DFT results

According to BEEF-vdW, the (100) surface of In5Al (Cmmm) (10.1 Å film) (remark: doubtful) has a density of states within about 0.2 eV of the Fermi level of 0.390 states/eV per atom.

At the r²SCAN+D3(BJ) level, MgZn6Ga2 (Immm) shows a density of states within about 0.2 eV of the Fermi level of 0.298 states/eV per atom.

According to GGA-PBEsol, the RuBiO4(001) surface (P21/c) (7.3 Å thick film) has a density of states within about 0.2 eV of the Fermi level of 0.503 states/eV per atom.

At the HSE level, Sc2BiO2 (I4/mmm) shows a density of states within about 0.2 eV of the Fermi level of 0.099 states/eV per atom.

At the HSE level, the Mg8ScPt6(0001) surface (R-3) (10.8 Å thick film) shows a density of states within about 0.2 eV of the Fermi level of 0.366 states/eV per atom.

At the r²SCAN+rVV10 level, the NiSi2P3(100) surface (Imm2) (5.2 Å thick film) shows a density of states within about 0.2 eV of the Fermi level of 0.375 states/eV per atom.

According to GGA-PBEsol, Ba2AgO4 (I4/mmm) has a density of states within about 0.2 eV of the Fermi level of 0.231 states/eV per atom, a shear modulus (Hill average) of 49.81 GPa, a Young's modulus (Hill average) of 128.7 GPa, an elastic constant C11 of 193.6 GPa, an elastic constant C12 of 51.75 GPa and an elastic constant C13 of 59.68 GPa.

At the BEEF-vdW level, the Mg4Rh2PtAu(10-10) surface (R-3m) (5.1 Å thick film) shows a density of states within about 0.2 eV of the Fermi level of 0.521 states/eV per atom.

At the MS-B86bl level, a (100)-oriented film of LaAg4Al2 (≈10-Å-thick layer, indices in the ordered crystal's lattice basis) (remark: doubtful) shows a density of states within about 0.2 eV of the Fermi level of 0.500 states/eV per atom.

According to optB86b-vdW, the NbNiSn(110) surface (F-43m) (8.4 Å thick film) (remark: doubtful) has a density of states within about 0.2 eV of the Fermi level of 0.587 states/eV per atom.

According to GGA-PBEsol, LaIr (P63/mmc) has a density of states within about 0.2 eV of the Fermi level of 0.354 states/eV per atom and a mean Fermi velocity of 5.021 10⁵ m/s.

At the SG4 level, In2GeSTe2 (I4mm) shows a density of states within about 0.2 eV of the Fermi level of 0.482 states/eV per atom.